Computed values

formula & case & theory & remark & In 3d5/2 binding energy (referenced to the vacuum level of the adsorbate-free surface, calibrated to one measured line) [eV] \\
\hline
Cl-terminated Si0.5Ge0.5(100)-(2×1) (one Cl per dimer atom) & In atom (in CH3In; bonded to C, and to Cl and Si of the surface) of reacted InMe3 (split into CH3ClIn (with Cl from the slab, on Si) and C2H6 (with no bond to the surface)), surface coverage 0.82 nm⁻² & PBEsol ΔSCF on r2SCAN+rVV10 geometries & its lab check passed, but had no case like this; one random arrangement of the alloy; its calibration, in a metal, may not carry over; other products may be lower & 450.13 \\
hydroxylated bixbyite In2O3(111), with 3.4 bridging OH per nm² & surface In atom (bonded to 5 O, and to Cl of the adsorbate; 1.3 Å below the adsorbate-free surface's top heavy atom) beside reacted HfCl4 (split into Cl3Hf (on In and O) and Cl (on In)), coverage 0.56 per nm² & HSE06 ΔSCF on r2SCAN+rVV10 geometries & its lab check passed, but had no case like this; its calibration, in a metal, may not carry over; other products may be lower & 448.74 \\